Simulation summary

HSE gives SrAlNbO5 (space group C2/c) an average distance from Sr to its 7 nearest neighbors of 2.582 Å.

r²SCAN gives Ba2SrInGaSn2 (space group P1) an average distance from Sr to its 7 nearest neighbors of 3.644 Å.

GGA-PBEsol predicts that SrLa3Ag2Zn2 (space group Cm) has an average distance from Sr to its 7 nearest neighbors of 3.286 Å and an average distance from La to its 7 nearest neighbors of 3.192 Å.

HSE gives BaSrGa2F10 (space group C2) an average distance from Sr to its 7 nearest neighbors of 2.489 Å and an average distance from Ba to its 7 nearest neighbors of 2.609 Å.

r²SCAN gives Ba3SrCa2Pd3Ag3 (space group C2) an average distance from Sr to its 7 nearest neighbors of 3.322 Å and an average distance from Ca to its 7 nearest neighbors of 3.260 Å.

r2SCAN+D3(BJ) gives SrBi2O4 (space group C2/m) an average distance from Sr to its 7 nearest neighbors of 2.612 Å.